DFT results

formula	system	functional	remark	IIR per cell (E ⊥ surface) [km/mol]
α-cristobalite SiO2(101) surface with 4.9 single silanol groups per nm²	band of the bend of OH bonded to Si (mixed with the Si-O stretch of OH bonded to Si; motion of the slab's own bonds; the higher in wavenumber of 2 such; one mode per cell) at the reacting site before the step O-HfCl3* + Me2NNH2 → O-HfCl2(NHNMe2)* + HCl (earlier: HfCl4 binds at O-H and loses Cl as HCl), cell covering 1.6 square nanometres	rev-vdW-DF2	not checked against measurements	1.4